DFT results

Mo [Im-3m], solute Bi on the (110) surface, unreconstructed, with the step along [1-11], on the vicinal (5 4 -1) surface with terraces 11.5 Å wide, one Bi per 8.1 Å of step, with Bi as an adatom on the terrace / PBEsol / height above the unrelaxed terrace 2.16 Å / shortest Bi-Mo distance 2.77 Å
Ru [P63/mmc], adsorbed atomic B on the (0001) surface, unreconstructed, with the B step (close-packed, with a triangular microfacet), on the vicinal (01-19) surface with terraces 10.5 Å wide on average, between A and B steps in turn, one B per 8.1 Å of step, with B in the terrace's middle, in an hcp hollow, bonded to 3 Ru of the terrace / PBEsol / height above the unrelaxed terrace 1.14 Å / shortest B-Ru distance 2.01 Å